DFT results

crystal & space group & case & functional & result & measured \\
\hline
Mg2PCl & P-6m2 & - & GGA-PBEsol & atomic volume 22 Å3/atom & - \\
monoclinic In$_{2}$Ga$_{4}$Se$_{3}$S$_{3}$ & Cm & - & r2SCAN+D3(BJ) & mean layer spacing 8.065 Å & - \\
BiSbTe3 & C2/m & neutral Te-on-Sb antisite, 30-atom cell, from the pure elements & PBE+D3(BJ) & E$_{f}$ 0.8 eV & - \\
w-BN & P63mc & (11-20) surface, 6.4 Å film & DFT-LDA & electron affinity (EA) 3.3 eV & BN (cubic, F-43m): electron affinity = -0.3 eV \\